{"compound": "Co", "space_group": "Fm-3m, no. 225", "system": "copper as a solute on the (111) face, substitutional Cu in the topmost Co layer midway between close-packed steps (type B, triangular microfacet), Cu–Cu spacing 7.3 Å in the step direction, unreconstructed vicinal (332) with 11.3 Å terraces", "method": "DFT (PBEsol)", "magnetic moment of Cu [μB]": 0.1}